DFT results

clean TiN(100) surface, surface Ti atom (bonded to 5 N, and to S of the adsorbate; 0.1 Å below the adsorbate-free surface's top heavy atom) beside intact adsorbed thiophene, coverage 0.86 per nm²; RPBE ΔSCF on r2SCAN+rVV10 geometries (remark: its lab check passed, but had no case like this; its calibration, in a metal, may not carry over); core-level Ti 2p3/2 binding energy (from the Fermi level, calibrated to one measured line) 454.83 eV